| Compound | System | Theory | Remark | XPS chemical shift of Al 2p3/2 from the substrate component [eV] |
|---|---|---|---|---|
| bare amorphous Al2O3 | surface Al atom (bonded to 4 O, and to P of the adsorbate; 1.2 Å below the adsorbate-free surface's top heavy atom) beside intact adsorbed PH3, coverage 0.90 per nm² | HSE06 ΔSCF on r²SCAN+rVV10 geometries | its lab check passed, but had no case like this; one small patch, and a learned potential made the glass | 0.22 |